Within rev-vdW-DF2, Sn$_{2}$SbS$_{2}$Cl$_{3}$ [Cmc2$_{1}$] is found to have an E$_{f}$ of -0.77 eV atom⁻¹. Within PBE+U, AgRh$_{3}$Fe$_{2}$O$_{8}$ [R3m] is found to have a net magnetic moment μ of 0.00 Bohr magnetons per atom. Al2O3 [R-3] (-3% biaxial strain in the (0001) plane) was studied in GW (G0W0@PBE), where its calculated electronic band gap equals 8.96 eV. When unstrained Al2O3 (phase not stated) is measured, the band gap is 9.0 eV (approximate). Within rev-vdW-DF2, Bi$_{6}$Se$_{2}$Te$_{7}$ [C2/m] is found to have an average electron effective mass of 0.10 m0.